intermetallic La3Zn2 (I4/mmm), (1 1 0) facet, 7.9 Å thick layer
functional: DFT (r2SCAN)
work function φ: 2.97 eV